formula  space group  system  theory  remark  E_f [eV]
Ag₅Ge₂O₆  P-31m, trigonal  neutral silver vacancy (V(Ag)) (10-fold site), 39-atom supercell, referenced to the pure elements  r²SCAN+D3(BJ)-ATM  -  -0.4
La6OsI10  P-1  neutral Os-on-I antisite (site 4 of 5), 34-atom cell, from the pure elements  r²SCAN+D3(BJ)-ATM  doubtful: it includes the strain energy of another functional's geometry  5.5
C₅Ti₃V₂  C2/m, monoclinic  neutral vanadium vacancy (Vac(V)), 30-atom supercell, referenced to the pure elements  r2SCAN  -  6.7
Ta4CN  C2/m  neutral C vacancy, 36-atom cell, from the pure elements  PET-OMat-S (machine-learned potential)  -  2.3
Fe₄Mn₈Y  I4/mmm, tetragonal  neutral iron-on-manganese antisite (Fe(Mn)) (14-fold site), 26-atom supercell, referenced to the pure elements  HSE06  doubtful: it includes the strain energy of another functional's geometry  -0.4
SiTaW  Pnma, orthorhombic  neutral silicon vacancy (V(Si)), 24-atom supercell, referenced to the pure elements  MACE-MPA-0 (machine-learned potential)  -  3.0
AgS₂  P2/c, monoclinic  neutral lithium interstitial (Liᵢ), 24-atom supercell, S-rich conditions  HSE06  doubtful: it includes the strain energy of another functional's geometry  -1.8
CrFeSiV  F-43m, cubic  neutral silicon-on-chromium antisite (Si(Cr)), 32-atom supercell, referenced to the pure elements  PBEsol  -  0.5
C₅Ta₂Ti₂W  R3m, rhombohedral  neutral interstitial carbon (Cᵢ), 40-atom supercell, referenced to the pure elements  PBEsol  -  5.0
MgO₇Zn₆  R3, rhombohedral  neutral hydrogen interstitial (Hᵢ), 28-atom supercell, referenced to the pure elements  PBEsol  -  1.1
AlAs₇Ga₆  R3, rhombohedral  neutral gallium-on-arsenic antisite (Ga(As)) (site 3 of 3), 42-atom supercell, referenced to the pure elements  HSE06  doubtful: it includes the strain energy of another functional's geometry  3.2
Ga₄La₂Pd₃Sn  P-4m2, tetragonal  neutral interstitial gallium (Gaᵢ), 30-atom supercell, referenced to the pure elements  PET-OMat-S (machine-learned potential)  -  0.9
Ca₂Pd₉Sb₄  P-3m1, trigonal  neutral interstitial palladium (Pdᵢ), 45-atom supercell, referenced to the pure elements  r²SCAN+SOC  doubtful: it includes the strain energy of another functional's geometry  -0.3
CaNiCuSi2  I-4m2  neutral Ni vacancy, 25-atom cell, from the pure elements  r²SCAN+rVV10  -  1.7
NbPt₉Zn₂  P4/mmm, tetragonal  neutral platinum vacancy (V(Pt)) (site 4 of 4), 24-atom supercell, referenced to the pure elements  PET-OMat-S (machine-learned potential)  -  1.6
Sc₃Y₅  P4mm, tetragonal  neutral scandium vacancy (V(Sc)) (next to 6 Sc and 6 Y), 32-atom supercell, Sc-rich conditions  HSE06  doubtful: it includes the strain energy of another functional's geometry  1.3
Bi₂MgZr₆  P31m, trigonal  neutral magnesium-on-zirconium antisite (Mg(Zr)) (12-fold site), 27-atom supercell, referenced to the pure elements  PET-OMAD-S (machine-learned potential)  -  0.1
Ga₂HgSe₃Te  P1, triclinic  neutral gallium vacancy (V(Ga)) (site 2 of 2), 35-atom supercell, referenced to the pure elements  HSE06  -  3.1
Al₂Ga₆P₇Sb  P1, triclinic  neutral gallium-on-phosphorus antisite (Ga(P)) (site 7 of 7), 32-atom supercell, referenced to the pure elements  HSE06  doubtful: it includes the strain energy of another functional's geometry  3.0
GeNi₆Pt  P-6m2, hexagonal  neutral nickel vacancy (V(Ni)) (site 2 of 2), 24-atom supercell, referenced to the pure elements  r2SCAN  -  0.9
HfMgO₃  R-3, rhombohedral  neutral interstitial hafnium (Hfᵢ), 40-atom supercell, referenced to the pure elements  PET-OMat-S (machine-learned potential)  -  5.9
Ca₂Ir₃V  P6₃/mmc, hexagonal  neutral vanadium vacancy (Vac(V)), 36-atom supercell, referenced to the pure elements  r2SCAN  -  2.7
As₃Pd₄Sr₂  C2, monoclinic  neutral arsenic vacancy (V(As)) (4-fold site), 36-atom supercell, referenced to the pure elements  PBEsol  -  2.9
AgAu₅  Amm2, orthorhombic  neutral gold vacancy (V(Au)) (site 3 of 5), 36-atom supercell, Ag-rich conditions  PBEsol  -  0.8